DFT results

When CaAg2Ga3 (P6/mmm) (on the lattice of CaPd2Ga3) is calculated with r²SCAN, the average nearest-neighbor distance is 2.703 angstrom and the Ag-site bond length averaged over the 6 nearest neighbours is 2.621 angstrom. We ran r²SCAN on tetragonal TiGaAl (P4/nmm, #129) (at the lattice parameters of HfGaAl) and found that its average nearest-neighbor distance is 2.688 angstrom and its Ti-site bond length averaged over the 9 nearest neighbours is 2.840 angstrom. We ran GGA-PBEsol on orthorhombic NbZr₂C (Cmcm, #63) ((010)-plane biaxial strain: +3%, cell clamped out of plane) and found that its average nearest-neighbor distance is 2.376 angstrom, its shortest bond length from C to its first coordination sphere is 2.214 angstrom and its longest center-to-vertex distance in the C coordination polyhedron is 2.668 angstrom. When CaHgO2 (R-3m) (+4.5% uniaxial strain along [11-20], other dimensions held) is calculated with HSE06, the average nearest-neighbor distance is 2.084 angstrom, the shortest bond length from Ca to its first coordination sphere is 2.392 angstrom and the longest center-to-vertex distance in the Ca coordination polyhedron is 2.433 angstrom. When LaYMo2N6 (Pm) (+2.4% uniaxial strain along [001], other dimensions held) is calculated with r²SCAN, the average nearest-neighbor distance is 1.969 angstrom, the shortest bond length from Y to its first coordination sphere is 2.371 angstrom and the longest center-to-vertex distance in the Y coordination polyhedron is 2.464 angstrom. When monoclinic Rb₂AuCuSe₂ (C2/m, #12) (+2% strain along the [001] axis, no transverse cell relaxation) is calculated with r²SCAN, the average nearest-neighbor distance is 2.714 angstrom, the shortest bond length from Rb to its first coordination sphere is 3.495 angstrom and the longest center-to-vertex distance in the Rb coordination polyhedron is 3.751 angstrom. We ran r²SCAN on tetragonal La₅YAu₄In₂ (I4mm, #107) (at the lattice parameters of La₅YAu₄Ag₂) and found that its average nearest-neighbor distance is 3.191 angstrom and its In-site bond length averaged over the 14 nearest neighbours is 3.513 angstrom. We ran r²SCAN on trigonal Ba₂Au (P3̄m1, #164) (+4.5% [112̄0]/[0001] shear strain) and found that its average nearest-neighbor distance is 3.258 angstrom, its shortest bond length from Au to its first coordination sphere is 3.258 angstrom and its longest center-to-vertex distance in the Au coordination polyhedron is 3.279 angstrom.